When Pt on La's site in rhombohedral LaAlO3 (R-3c) is calculated with r²SCAN (remark: the spin is unsure), the on-site magnetic moment of Pt in the 0 charge state, integrated over the PAW sphere is 0.60 μ_B and the on-site magnetic moment of Pt in the -2 charge state, integrated over the PAW sphere is 0.76 μ_B.